Simulation summary

According to DFT (r2SCAN), BaTeCl [C2/m] has a formation energy of -2.15 eV/atom. According to TM, MgInSnSb [P4mm] has a formation energy of -0.10 eV/atom. At the DFT (LDA) level, monoclinic AlB3NP3 [Pm, No. 6] (remark: doubtful: it includes the strain energy of another functional's geometry) shows a formation energy of -0.21 eV/atom. At the PET-OMat-S (machine-learned potential) level, trigonal ordered In0.5Al0.5P [P3m1, No. 156] shows a formation energy of -0.40 eV/atom. At the r2SCAN+rVV10 level, monoclinic Zr2Fe2Cu [C2/c, No. 15] (remark: doubtful: it includes the strain energy of another functional's geometry) shows a formation energy of 0.14 eV/atom. According to DFT-PBEsol, monoclinic PtGe3SSe3 [Cm, No. 8] has a formation energy of -0.21 eV/atom. According to DFT (LDA), Au2MoO4 [Fd-3m] (remark: doubtful: it includes the strain energy of another functional's geometry) has a formation energy of -0.89 eV/atom. At the PET-OMat-S (machine-learned potential) level, Pt2Ni3Si4 [P3m1] shows a formation energy of -0.36 eV/atom. According to DFT (r2SCAN), orthorhombic SiPtGe [Pnma, No. 62] has a formation energy of -0.25 eV/atom. According to DFT (LDA), monoclinic RuZr5N5 [C2/m, No. 12] (remark: doubtful: it includes the strain energy of another functional's geometry) has a formation energy of -1.73 eV/atom. At the PET-MAD-S 1.6 (machine-learned potential) level, trigonal TaTiPtAl3 [P-3m1, No. 164] (P-3m1 order with 62% unlike pairs) shows a formation energy of -0.73 eV/atom. At the DFT-PBEsol level, rhombohedral Sn4C3O [R-3m, No. 166] shows a formation energy of 0.65 eV/atom. At the SevenNet-0 (machine-learned potential) level, orthorhombic ZnHfO3 [Amm2, No. 38] shows a formation energy of -2.42 eV/atom. According to rev-vdW-DF2, tetragonal Ti4WMn5 [P4/mmm, No. 123] (remark: doubtful: it includes the strain energy of another functional's geometry) has a formation energy of -0.29 eV/atom. According to r2SCAN-L, tetragonal NbTaGe [I4/mmm, No. 139] (remark: doubtful: it includes the strain energy of another functional's geometry) has a formation energy of -0.30 eV/atom. At the DFT (LDA) level, rhombohedral Ni3In2Sn3 [R-3m, No. 166] shows a formation energy of 0.22 eV/atom. According to MACE-MPA-0 (machine-learned potential), tetragonal HgMn6Se7 [I-4m2, No. 119] has a formation energy of -0.39 eV/atom. According to DFT (r2SCAN), In2O3 [Cmcm] has a formation energy of -1.71 eV/atom. When In2O3 (Ia-3) is measured, the formation enthalpy is -930.9 kJ/mol (298 K). According to DFT (LDA), CdHgZn4Te6 [P3m1] (remark: doubtful: it includes the strain energy of another functional's geometry) has a formation energy of -0.31 eV/atom. According to DFT (r2SCAN), trigonal Co5NiCu4 [P3m1, No. 156] has a formation energy of 0.07 eV/atom. At the OFR2 level, hexagonal HfMnC [P-62m, No. 189] (remark: doubtful: it includes the strain energy of another functional's geometry) shows a formation energy of -0.46 eV/atom. According to PET-OMat-S (machine-learned potential), tetragonal Rh2CoSi [I4/mmm, No. 139] has a formation energy of -0.39 eV/atom. At the hybrid DFT (HSE06) level, tetragonal Mn4FePtNi4 [P4mm, No. 99] shows a formation energy of -0.36 eV/atom. According to DFT-PBEsol, orthorhombic NiPtAgCuRu4 [Pmm2, No. 25] has a formation energy of 0.38 eV/atom.